DFT results

| Crystal | System | Functional | Remark | Result |
|---|---|---|---|---|
| Cu (111), bare | (tert-butylimido)tris(dimethylamido)tantalum adsorbed, in-plane cell area 1.48 nm² | r2SCAN+rVV10 | - | shortest distance from the molecule's N to the surface's Cu 2.03 Å; shortest distance from the molecule's Ta to the surface's Cu 2.85 Å; elongation of the molecule's most stretched Ta-N bond on adsorption 12 %; net Bader charge of the adsorbed molecule 0.03 e |
| bare Co(0001) | dicarbonyl(cyclopentadienyl)cobalt adsorbed on a full inhibitor layer of (dimethylamino)trimethylsilane (bound by SiMe3(NMe2) → SiC5H14N* + ½ H2; 2.0 per nm²), 1.47 nm² cell, gas at 10 Pa | transition-state theory on rev-vdW-DF2//r2SCAN+rVV10 | not checked against measurements; with estimated vibrations | log10 of the equilibrium fractional coverage by the intact molecule, ignoring reactions (250 °C) -0.1 |
| (0001)-oriented Ru with a (2×2) superstructure of hcp-bound O (one O per four surface Ru atoms) | reaction Ru(EtCp)2 → C14H17Ru* + H* (by C-H scission, with the H going to the surface's O; Ru(EtCp)2 = bis(ethylcyclopentadienyl)ruthenium) at a full inhibitor layer of aniline (bound by aniline → C6H6N* + ½ H2; 4.0 per nm²), in-plane cell area 1.76 nm² | optB88-vdW//r2SCAN+rVV10 | not checked against measurements; the inhibitors move aside, over an unknown barrier | transition-state energy (relative to the separated reactants) 1.63 eV; activation barrier (from the adsorbed state) 2.48 eV; shift of the transition-state energy by the inhibitor (inhibited less uninhibited surface, each at its best site) 2.34 eV; reaction energy (from the separated reactants to the adsorbed products) 1.17 eV |
| amorphous MoO3 with 4.1 OH/nm² (model of the native oxide on Mo) | reaction Mo(MeCp)(CO)2(NO) → Mo(MeCp)(CO)(NO)* + CO (Mo(MeCp)(CO)2(NO) = dicarbonyl(methylcyclopentadienyl)(nitrosyl)molybdenum), A = 1.46 nm², P = 10 Pa | transition-state theory on HSE06-D3(BJ)//r2SCAN+rVV10 | r2SCAN+rVV10 missed its lab check on sticking probabilities; an upper limit; from a constrained structure, not a true saddle; its electronic state is in doubt; one patch of a glass that a learned potential made; other bonds change too; with estimated vibrations | log10 of the net rate per site in s⁻¹, ignoring competing reactions (150 °C) -0.2; log10 of the net rate per site in s⁻¹, ignoring competing reactions (250 °C) -0.7; log10 of the net rate per site in s⁻¹, ignoring competing reactions (350 °C) -1.0; log10 of the net rate per site in s⁻¹, ignoring competing reactions (450 °C) -1.1 |
| bare TiN(100) surface | reaction C2H5* + H2 → C2H6 + H* at a full inhibitor layer of iodoethane (bound by EtI → C2H5* + I*; 1.7 per nm²), in-plane cell area 1.78 nm² | r2SCAN+rVV10 | this method missed its lab check on layers' densities and losses | activation barrier (from the adsorbed state) 0.70 eV; transition-state energy (relative to the separated reactants) 0.41 eV; reaction energy (from the separated reactants to the adsorbed products) -0.59 eV; reaction energy (from the separated reactants to the separated products) -0.04 eV; desorption energy of the gaseous product 0.55 eV |
| Pt (111), bare | reaction [C4H10O3P]* + Ru(tmm)(CO)3 → [C4H10O3P]Ru(tmm)(CO)2* + CO (Ru(tmm)(CO)3 = tricarbonyl(trimethylenemethane)ruthenium) at a full inhibitor layer of butylphosphonic acid (bound by BuPO3H2 → PC4H10O3* + ½ H2; 4.8 per nm²), A = 1.67 nm², P = 10 Pa | transition-state theory on r2SCAN+rVV10 | not checked against measurements; an unconfirmed saddle; with estimated vibrations | log10 of the net rate per site in s⁻¹, ignoring competing reactions (150 °C) -17.6; log10 of the net rate per site in s⁻¹, ignoring competing reactions (250 °C) -14.6; log10 of the net rate per site in s⁻¹, ignoring competing reactions (350 °C) -12.6 |
| amorphous SiO2 with 4.1 OH per nm², carrying the product of O-H* + Ru(acac)2(CO)2 → O-Ru(acac)(CO)2* + Hacac | reaction Ru(acac)(CO)2* + H2 → RuH(CO)2* + Hacac, in-plane cell area 1.45 nm² | r2SCAN+rVV10 | not checked against measurements; one patch of a glass that a learned potential made; the precursor's own reaction is doubtful; the slab has a lower form | activation barrier (from the adsorbed state) 0.85 eV; transition-state energy (relative to the separated reactants) 0.06 eV; reaction energy (from the separated reactants to the adsorbed products) -0.96 eV; reaction energy (from the separated reactants to the separated products) 0.61 eV; reaction energy (from the separated reactants to the separated products, with the surface annealed) 0.45 eV; desorption energy of the gaseous product 1.58 eV |
| a-Si3N4 surface bearing 4.3 NH2 groups and 4.3 NH groups per nm² | tricarbonyl(trimethylenemethane)ruthenium adsorbed on a full inhibitor layer of pinacolborane (bound by HBpin + H* → BC6H12O2* + H2; 1.7 per nm²), less one molecule per cell,, in-plane cell area 1.16 nm² | transition-state theory on r2SCAN+rVV10 | not checked against measurements; one patch of a glass that a learned potential made; the slab has a lower form; with estimated vibrations | Arrhenius activation energy of molecular desorption (250 °C) 0.68 eV; log10 of the prefactor of molecular desorption in s⁻¹ (250 °C) 17.6; log10 of the rate constant of molecular desorption in s⁻¹ (150 °C) 9.4; log10 of the rate constant of molecular desorption in s⁻¹ (250 °C) 11.0; log10 of the rate constant of molecular desorption in s⁻¹ (350 °C) 12.1 |
| W (110), bare | reaction MoO2(acac)2 → C10H13MoO6* + H* (by C-H scission; MoO2(acac)2 = bis(acetylacetonato)dioxomolybdenum) at a full inhibitor layer of acetylacetone (enol) (bound by Hacac → C5H7O2* + ½ H2; 2.7 per nm²), A = 1.48 nm², P = 10 Pa | transition-state theory on optB88-vdW//r2SCAN+rVV10 | not checked against measurements; with estimated vibrations | log10 of the rate constant of the reaction from the adsorbed state in s⁻¹ (250 °C) -3.9 |
| disordered RuO2 layer on Ru(0001), with 3.8 OH per nm² (a model of ruthenium's native oxide) | reaction O-H* + Hf(NMe2)4 → O-Hf(NMe2)3* + HNMe2 (Hf(NMe2)4 = tetrakis(dimethylamido)hafnium) at a full inhibitor layer of acetylacetone (enol) (bound by Hacac + OH* → C5H7O2* + H2O; 2.5 per nm²), less one molecule per cell,, 1.57 nm² cell | optB88-vdW//r2SCAN+rVV10 | not checked against measurements; its electronic state is in doubt; one patch of a glass that a learned potential made; other bonds change too | reaction energy (from the separated reactants to the adsorbed products) -2.82 eV; reaction energy (from the separated reactants to the separated products) -3.22 eV |
| amorphous HfO2 with 6.7 OH per nm² | (cyclopentadienyl)trimethoxohafnium adsorbed on a full inhibitor layer of butanethiol (bound by BuSH + OH* → C4H9S* + H2O; 3.3 per nm²), 1.19 nm² cell | transition-state theory on rev-vdW-DF2//r2SCAN+rVV10 | not checked against measurements; one patch of a glass that a learned potential made; with estimated vibrations | log10 of the rate constant of molecular desorption in s⁻¹ (150 °C) 12.0 |
| amorphous Si2N2O with 1.7 NH2, 3.4 OH and 3.4 NH per nm² | reaction O-H* + Hf(MeCp)2Me(OMe) → O-Hf(MeCp)2Me* + MeOH (Hf(MeCp)2Me(OMe) = methoxo(methyl)bis(methylcyclopentadienyl)hafnium), 1.18 nm² cell | optB88-vdW//r2SCAN+rVV10 | not checked against measurements; its edge-sharing tetrahedra may be unusually reactive; one patch of a glass that a learned potential made; the slab has a lower form | reaction energy (from the separated reactants to the adsorbed products) -0.91 eV; reaction energy (from the separated reactants to the separated products) -0.75 eV; desorption energy of the gaseous product 0.15 eV |
| Si0.5Ge0.5(100)-(2×1) with the dangling bond of each dimer atom saturated by one H | reaction MoOCl4 → MoCl4* + O*, A = 1.22 nm², P = 10 Pa | transition-state theory on HSE06-D3(BJ)//r2SCAN+rVV10 | r2SCAN+rVV10 missed its lab check on sticking probabilities; a higher saddle may lie on the way; an electron probably moves on adsorption; its electronic state is in doubt; one random arrangement of the alloy; other bonds change too; the product can fall back, so it assumes a further step that takes 1 s; with estimated vibrations | log10 of the net rate per site in s⁻¹, ignoring competing reactions (150 °C) 2.1; log10 of the net rate per site in s⁻¹, ignoring competing reactions (250 °C) 1.9; log10 of the net rate per site in s⁻¹, ignoring competing reactions (350 °C) 1.7; log10 of the net rate per site in s⁻¹, ignoring competing reactions (450 °C) 1.5 |
| hydroxylated monoclinic ZrO2(-111), with 4.5 bridging OH per nm² | MoCl5 adsorbed on a full inhibitor layer of butanal (bound by butanal + H* → C4H9O*; 3.0 per nm²), less one molecule per cell,, 1.33 nm² cell | r2SCAN+rVV10 | - | shortest distance from the molecule's Cl to an inhibitor's H 2.16 Å; shortest distance from the molecule's Cl to the surface's Zr 2.80 Å; shortest distance from the molecule's Mo to the surface's O 2.18 Å; height of the precursor's Mo above the undisturbed layer's top heavy atom -1.3 Å; net Bader charge of the adsorbed molecule -0.18 e |
| Mo (110), bare | reaction C3H9Si* + H2 → C3H10Si + H* at a full inhibitor layer of (diethylamino)trimethylsilane (bound by SiMe3(NEt2) → C4H10N* + SiC3H9*; 1.3 per nm²), in-plane cell area 1.54 nm² | r2SCAN+rVV10 | the saddle may be that of another motion | Bader charge of the reacting Si atom at the transition state 1.79 e |
| amorphous Ta2O5 with 4.7 OH per nm², carrying the product of O-H* + Ru(EtCp)(dmpd) → O-Ru(EtCp)* + Hdmpd | H2 adsorbed, 1.27 nm² cell | r2SCAN+rVV10 | a bond of the adsorbed molecule is much longer than in the gas; one patch of a glass that a learned potential made; the precursor's own reaction is doubtful; the slab has a lower form | shortest distance from the molecule's H to the surface's Ru 1.68 Å; elongation of the molecule's most stretched H-H bond on adsorption 24 %; net Bader charge of the adsorbed molecule -0.09 e |
| model of the native oxide film on cobalt, wurtzite CoO(0001) with bridging OH at a surface density of 5.7 nm⁻² | tricarbonyl(trimethylenemethane)ruthenium adsorbed on a full inhibitor layer of aniline (bound by aniline + OH* → C6H6N* + H2O; 3.6 per nm²), less one molecule per cell,, A = 1.40 nm², P = 10 Pa | transition-state theory on optB88-vdW//r2SCAN+rVV10 | not checked against measurements; this method nearly closes the oxide's gap; with estimated vibrations | log10 of the equilibrium fractional coverage by the intact molecule, ignoring reactions (250 °C) -6.7 |
| AlN(0001), with NH2 on three in four of the top Al atoms and NH3 on the rest, carrying the product of Mo(cht)(CO)3 → Mo(cht)(CO)2* + CO | reaction Mo(cht)(CO)2* + H2 → MoH(CO)2(cht·H)* (and then MoC9H10O2 leaves to the gas), A = 1.00 nm², P = 10 Pa | transition-state theory on rev-vdW-DF2//r2SCAN+rVV10 | not checked against measurements; an upper limit; the polar slab has an unscreened field | log10 of the net rate per site in s⁻¹, ignoring competing reactions (150 °C) -14.5; log10 of the net rate per site in s⁻¹, ignoring competing reactions (250 °C) -11.1; log10 of the net rate per site in s⁻¹, ignoring competing reactions (350 °C) -8.7; log10 of the net rate per site in s⁻¹, ignoring competing reactions (450 °C) -7.0 |
| amorphous WO3 with 4.1 OH per nm² (a model of tungsten's native oxide), carrying the product of O-H* + Mo(cht)(CO)3 → O-Mo(CO)3(cht·H)* | reaction Mo(CO)3(cht·H)* + H2 → MoH(CO)3* + cht·H2, 1.46 nm² cell, gas at 10 Pa | transition-state theory on HSE06-D3(BJ)//r2SCAN+rVV10 | not checked against measurements; a higher saddle may lie on the way; one patch of a glass that a learned potential made; other bonds change too; the precursor's own reaction is doubtful | log10 of the net rate per site in s⁻¹, ignoring competing reactions (150 °C) -10.6; log10 of the net rate per site in s⁻¹, ignoring competing reactions (250 °C) -8.1; log10 of the net rate per site in s⁻¹, ignoring competing reactions (350 °C) -6.4; log10 of the net rate per site in s⁻¹, ignoring competing reactions (450 °C) -5.2 |